Simulation summary

At the scalar-relativistic r2SCAN level, the P–Ca pair (neutral atoms, isolated) (lowest-energy electronic solution found, interaction potential in units of the bare nucleus–nucleus Coulomb energy) (remark: not checked against measurements) shows a screening function of the repulsive pair potential at 0.45 Å of 0.0985, a screening function of the repulsive pair potential at 0.5 Å of 0.0819, a screening function of the repulsive pair potential at 0.6 Å of 0.0595, a screening function of the repulsive pair potential at 0.7 Å of 0.0457, a screening function of the repulsive pair potential at 0.8 Å of 0.0353 and a screening function of the repulsive pair potential at 0.9 Å of 0.0261.
At the PBEsol (partly with r2SCAN force constants) + T-matrix and Boltzmann transport level, As on the O site in MgO (q = -1, without phonon-carrier scattering) (remark: the same calculation in r2SCAN missed its lab check on dopants that give free carriers; the defect's scattering is probably a little low) shows a 300 K lattice thermal conductivity at a defect density of 1E17 cm-3 of 54.2 W/m-K, a 300 K lattice thermal conductivity at a defect density of 1E18 cm-3 of 53.8 W/m-K, a κph (T = 300 K, n_def = 1 × 10¹⁹ cm⁻³) of 50.2 W/m-K, a κph (T = 300 K, N_def = 1 × 10²⁰ cm⁻³) of 35.1 W/m-K and a kL (300 K, defect conc. 1e21 cm⁻³) of 15.7 W/m-K.
At the HISS level, N_O with added H near the a-HfO2/a-InGaZn4O7 interface (within non-crystalline InGaZn4O7, 0.5 Å from interface no. 1) (remark: one site in one model; a metastable level in HSE06; the glass itself may hold the carrier; the passivant doesn't stay bonded at the defect; its depth differs with its charge; the same calculation in HSE06 missed its lab check) shows a defect level (+2/+1) above EV of a-InGaZn4O7 of 2.44 eV.
According to optB88-vdW//rev-vdW-DF2, the reaction dmpd* → CH3C(CH2)CHC(CH2)CH2* + H* on Ru(10-15) (dmpd: 2,4-dimethylpentadienyl) (remark: the same calculation in rev-vdW-DF2 missed its lab check) has an activation energy (Ea) relative to the adsorbed reactant state of 0.84 eV.